formula  space group  system  method  DOS within ~0.4 eV of EF [states/eV per atom]
Ga5N4P  R3m  -  mTASK  0.034
Hf4Zr3N7  No. 12  neutral O interstitial defect, supercell of 42 atoms  DFT (r2SCAN)  0.283